{"formula": "TaNbCN", "sg": "Pm, #6", "case": "zirconium substitutional on niobium (ZrNb) (site 3 of 3), 1 in 6", "xc": "SevenNet-0 (machine-learned potential)", "ΔE_sub [eV]": -1.29}
{"formula": "NbWSSe₃", "sg": "Pmm2, #25", "case": "tantalum substitutional on niobium (TaNb) (next to 4 S and 2 Se), 1 in 4", "xc": "r2SCAN+rVV10", "remark": "doubtful: the cells may differ in a second way, such as a distortion that only some of them made, so their differences needn't come from the stated change", "ΔE_sub [eV]": 0.09}
{"formula": "Ga₃PAs₂", "sg": "P3m1, #156", "case": "zinc substitutional on gallium (ZnGa) (next to 3 As and 1 P), 1 in 12", "xc": "PET-OMat-S (machine-learned potential)", "ΔE_sub [eV]": 0.52}
{"formula": "SiC", "sg": "R3̄m, #166", "case": "phosphorus substitutional on silicon (PSi), 1 in 14", "xc": "r2SCAN+D3(BJ)", "remark": "doubtful: it includes the strain energy of another functional's geometry", "ΔE_sub [eV]": 0.92}
{"formula": "beta-Mg₂Si", "case": "antimony substitutional on magnesium (SbMg), 1 in 32", "xc": "PET-OMAD-S (machine-learned potential)", "ΔE_sub [eV]": 1.66}
{"formula": "Mg₃S₂Se", "sg": "C2/m, #12", "case": "bromine substitutional on sulfur (BrS), under +2% of biaxial strain in the (11-20) plane ({110} on the underlying cubic axes), 1 in 8", "xc": "PBE+D3(BJ)", "remark": "doubtful: it includes the strain energy of another functional's geometry", "ΔE_sub [eV]": 1.85}
{"formula": "Co₂Cu", "sg": "P3̄m1, #164", "case": "nickel substitutional on cobalt (NiCo), 1 in 18", "xc": "MACE-MPA-0 (machine-learned potential)", "ΔE_sub [eV]": -0.07}
{"formula": "PbB₂GeO₆", "sg": "R3̄, #148", "case": "indium substitutional on lead (InPb), 1 in 4", "xc": "GGA-PBE", "ΔE_sub [eV]": 1.25}
{"formula": "Ta4SeS", "case": "Cl substituting for S in a sheet, 1 in 4", "xc": "PET-OMat-S (machine-learned potential)", "ΔE_sub [eV]": 0.77}
{"formula": "TaMoSe₄", "sg": "P6̄m2, #187", "case": "tungsten substitutional on molybdenum (WMo), under -0.75% of biaxial strain in the (0001) plane, 1 in 4", "xc": "rev-vdW-DF2", "remark": "doubtful: it includes the strain energy of another functional's geometry", "ΔE_sub [eV]": 0.36}
{"formula": "Al2PSb", "sg": "R3m", "case": "Si substituting for Sb, 1 in 7", "xc": "GGA-PBE", "ΔE_sub [eV]": 0.67}
{"formula": "Au₂P₃", "sg": "C2/m, #12", "case": "copper substitutional on gold (CuAu) (2-fold site), 1 in 12", "xc": "GGA-PBE", "ΔE_sub [eV]": 0.20}
{"formula": "m-TaS₃", "case": "phosphorus substitutional on sulfur (PS) (site 6 of 9), 1 in 36", "xc": "r²SCAN", "remark": "doubtful: it includes the strain energy of another functional's geometry", "ΔE_sub [eV]": 1.14}
{"formula": "LiTi₃S₆", "sg": "P3̄m1, #164", "case": "selenium substitutional on sulfur (SeS) (site 2 of 3), 1 in 18", "xc": "PBE+D3(BJ)", "ΔE_sub [eV]": 0.45}
{"formula": "dhcp Al", "case": "substitutional lead atom (PbAl) (site 1 of 2), under +2% of biaxial strain in the (0001) plane, 1 in 36", "xc": "PET-OMAD-S (machine-learned potential)", "ΔE_sub [eV]": 1.30}
{"formula": "Ga₃AlAs₄", "sg": "Amm2, #38", "case": "germanium substitutional on aluminum (GeAl), 1 in 4", "xc": "GGA-PBE", "remark": "doubtful", "ΔE_sub [eV]": 1.45}